## the gas-phase protolysis SiBr(OH)3 + H2O → Si(OH)4 + HBr
PBE0-D3(BJ)//ωB97X-D3(BJ) results
ΔH_r(T = 298 K): -16.0 kJ/mol

## TiHBr3 + BH3 → TiH2Br2 + BH2Br (gas-phase ligand exchange)
PW6B95-D3(BJ)//ωB97X-D3(BJ) results
remark: not checked against measurements
ΔH_r(T = 298 K): 109.4 kJ/mol

## protolytic elimination of HCl from GeCl(NH2)3 + NH3 to form Ge(NH2)4 in the gas phase
CCSD(T)//ωB97X-D3(BJ) results
ΔH_r(T = 298 K): 56.8 kJ/mol

## gas-phase ligand exchange Ru(CH3)Cp(CO)2 + GeH4 → RuHCp(CO)2 + GeH3CH3
PW6B95-D3(BJ)//ωB97X-D3(BJ) results
remark: not checked against measurements
ΔH_r(T = 298 K): -54.0 kJ/mol

## the gas-phase abstraction TaH3Cp2 + F → TaH2Cp2 + HF
ωB97M-V//ωB97X-D3(BJ) results
remark: this method missed its lab check on transition metals' reaction enthalpies; strong spin-orbit coupling is left out
ΔH_r(T = 298 K): -301.5 kJ/mol
Δ_rG(100 °C, 1 bar): -309.9 kJ/mol
Δ_rG(200 °C, 1 bar): -312.1 kJ/mol
Δ_rG(300 °C, 1 bar): -314.2 kJ/mol
Δ_rG(400 °C, 1 bar): -316.3 kJ/mol

## protolytic elimination of HBr from MoO2BrI + HI to form MoO2I2 in the gas phase
CCSD(T)//ωB97X-D3(BJ) results
remark: the same calculation in ωB97M-V missed its lab check on transition metals' reaction enthalpies
ΔH_r(T = 298 K): 0.2 kJ/mol

## gas-phase abstraction Rh(EtCp)(chd) + OH → Rh(cyclo[CH2CHCHCHCHCH])(EtCp) + H2O, chd: 1,3-cyclohexadiene
PBE0-D3(BJ)//ωB97X-D3(BJ) results
remark: the same calculation in ωB97M-V missed its lab check on transition metals' reaction enthalpies
ΔH_r(T = 298 K): -143.9 kJ/mol

## gas-phase abstraction Pt(CH3)2(cod) + Br → Pt(cyclo[CH2CH2CHCHCH2CHCHCH])(CH3)2 + HBr, cod: 1,5-cyclooctadiene
PW6B95-D3(BJ)//ωB97X-D3(BJ) results
remark: the same calculation in ωB97M-V missed its lab check on transition metals' reaction enthalpies
ΔH_r(T = 298 K): 1.7 kJ/mol

## gas-phase reaction CH2CCHNH2 → CHCCHNH + H2
optB88-vdW//PBE0-D3(BJ) results
remark: not checked against measurements
ΔH_r(T = 298 K): 118.1 kJ/mol

## gas-phase insertion of Cu(acac) into H2O to form CuH(acac)(OH), acac: acetylacetonate
r²SCAN-D4//ωB97X-D3(BJ) results
remark: the same calculation in ωB97M-V missed its lab check on transition metals' reaction enthalpies; a species has a lower, rearranged form
ΔH_r(T = 298 K): 19.3 kJ/mol

## the gas-phase ligand exchange Ti(N(CH3)2)3Cp + Zn(C2H5)2 → Ti(N(CH3)2)2(C2H5)Cp + Zn(N(CH3)2)(C2H5)
PW6B95-D3(BJ)//ωB97X-D3(BJ) results
remark: not checked against measurements
ΔH_r(T = 298 K): 56.1 kJ/mol

## gas-phase silylation TaCp(CO)4 + SiH4 → Ta(SiH3)(CO)4 + CpH
PBE0-D3(BJ)//ωB97X-D3(BJ) results
remark: not checked against measurements; an atom bridges the metal and another atom in the product
ΔH_r(T = 298 K): 270.4 kJ/mol

## protolysis reaction IrF6(g) + CH3C(O)OH(g) → Ir(CH3C(O)O)F5(g) + HF(g)
PW6B95-D3(BJ)//ωB97X-D3(BJ) results
remark: the same calculation in ωB97M-V missed its lab check on transition metals' reaction enthalpies; strong spin-orbit coupling is left out
ΔH_r(T = 298 K): 15.0 kJ/mol

## Hf(C2H5)F3 + Zn(C2H5)2 → Hf(C2H5)2F2 + Zn(C2H5)F (gas-phase ligand exchange)
CCSD(T)//ωB97X-D3(BJ) results
remark: not checked against measurements
ΔH_r(T = 298 K): 119.2 kJ/mol

## gas-phase ligand metathesis Ir(hfac)(CO)2 + AlCl3 → IrCl(CO)2 + Al(hfac)Cl2, hfac: hexafluoroacetylacetonate
PW6B95-D3(BJ)//ωB97X-D3(BJ) results
remark: not checked against measurements
ΔH_r(T = 298 K): -24.5 kJ/mol

## protolytic elimination of HCl from TaCl4I + HI to form TaCl3I2 in the gas phase
PW6B95-D3(BJ)//ωB97X-D3(BJ) results
remark: the same calculation in ωB97M-V missed its lab check on transition metals' reaction enthalpies
ΔH_r(T = 298 K): 9.5 kJ/mol